Computed values

Within vdW-DF-cx, HgCd₂Mg₂Te₂Se₃ (P1, no. 1) (remark: doubtful: it includes the strain energy of another functional's geometry) is found to have a formation energy referenced to the C2 phases of Mg₂Cd₂HgTe₅ and Mg₂Cd₂HgSe₅ of 16.99 meV atom⁻¹.
a (100)-oriented Nb₂Ta₂TiN₅ surface (C2/m, no. 12) (thickness t = 3.5 Å) was studied in PBEsol, where its E_vac − EF equals 3.5 eV.
A (010)-oriented surface of tantalum(V) oxide (Ta₂O₅) (Pmmn, no. 59) (thickness t = 6.5 Å) was studied in PBE0@PBE, where its E_vac − E_VBM equals 7.2 eV.
Within LDA, neutral interstitial Se in palladium diselenide (PdSe₂) (Pbca, no. 61) (simulation box of 24 atoms) is found to have a density of states N(E) averaged over approximately EF ± 0.4 eV of 0.520 states/eV per atom.
The (10-10) surface of 2H-SiC (P63mc) (10.7 Å film, hydrogen-capped) was studied in PBEsol, where its z_max − z_min of the non-H nuclei in the slab equals 8.834 Å and its smallest separation between two non-hydrogen atoms equals 1.872 Å.
I on the Se site in LaNaOSe (R3m, no. 160) (1/13 substitution) was studied in PBE, where its a-axis lattice constant equals 4.014 Å, its unit cell dimension c equals 20.03 Å, its average distance from the dopant site to its 6 nearest neighbors equals 3.336 Å and its relative change in volume per atom equals 2.936 %.
A sheet of CrNbSeS3 was studied in PBEsol, where its magnetic moment equals 0.4 μB/atom.
A two-dimensional crystal of HfTeS₂ (P2₁/m, no. 11) (1L nanosheet) was studied in PBE+D3(BJ) (remark: doubtful: differences from other cells or methods may come from unequal k-meshes, smearings or other settings), where its cleavage energy equals 0.5 J/m^2.
Within PBEsol, a (110)-oriented surface of copper (Cu) (Fm3̄m, no. 225) (thickness t = 7.5 Å) (remark: doubtful) is found to have a density of states N(E) averaged over approximately EF ± 0.2 eV of 0.387 states/eV per atom.
Within LDA, Pb₃CdO₄ (P4mm, no. 99) is found to have a calculated E_gap of 1.3 eV.
Within LDA, the (11-20) surface of WC-type MoN (P-6m2) (4.3 Å film) is found to have a density of states N(E) averaged over approximately EF ± 0.2 eV of 0.703 states/eV per atom.
Within PBEsol, a neutral Ta interstitial in TaRuSb (F-43m) (24-atom cell) (remark: doubtful: the moment doesn't fit the electron count, so bands are partly filled on this k-mesh) is found to have a calculated occupied-unoccupied gap of 0.000 eV.